Calculated properties

## cubic LiMnSb [F-43m, no. 216]
r2SCAN+rVV10 results
E_form: -0.3 eV per atom

## Rb2Ac2SeS3 [P3m1]
r2SCAN+rVV10 results
theoretical density: 4.98 g/cm^3
E_compound − E_competing phases: 9 meV per atom
cohesive energy E_c: 4.81 eV per atom

## rhombohedral Ac2CaHfO6 [R3, no. 146]
hybrid DFT (HSE06) results
average volume per atom: 15 Å3/atom

## Ca5Si3 [I4/mcm]
DFT (r2SCAN) results
total magnetic moment per atom: 0.0 μB per atom